Computed values

## InGaZnO₄ in the amorphous phase, Zn atom (bonded to 4 O; 3.09 Å from the defect) at interstitial H (charge +1; as a hydroxyl; nearest metals Ga at 2.4 Å, Zn at 2.6 Å, Ga at 2.6 Å, Ga at 3.1 Å and Zn at 3.1 Å)
r²SCAN results
remark: such values missed their lab check; a learned potential made the glass
QCC C_Q for Zn-67: -17.9 MHz
ηQ: 0.76